DFT results

| crystal | system | functional | remark | result |
|---|---|---|---|---|
| bare (101̄0) face of AlN | Hf atom (in C9H24HfN3; bonded to 3 N, and to 2 N of the surface) of reacted Hf(NEtMe)4 (split into C9H24HfN3 (on Al and N) and C3H8N (on Al)), surface coverage 0.59 nm⁻² | r²SCAN+rVV10 | other products may be lower | Hf-N bond length (min) 2.07 angstrom; length of the longest hafnium–nitrogen bond 2.40 angstrom; shortest adsorbate–surface Hf–N distance 2.14 angstrom; maximum Hf–N bond distance to the substrate 2.25 angstrom; height h above the top non-H atom of the adsorbate-free slab 1.8 angstrom |
| bare bixbyite In2O3(111) | Hf atom (bonded to 3 N and 5 C, and to O of the surface) of intact adsorbed HfCp(NMe2)3, coverage 0.56 per nm² | r²SCAN+rVV10 | at best metastable, as a reacted form is lower | Hf-N bond length (min) 2.04 angstrom; length of the longest hafnium–nitrogen bond 2.27 angstrom; Hf-C bond length (min) 2.57 angstrom; length of the longest hafnium–carbon bond 2.64 angstrom; bond length between adsorbate Hf and surface O 2.20 angstrom; height h above the top non-H atom of the adsorbate-free slab 1.9 angstrom |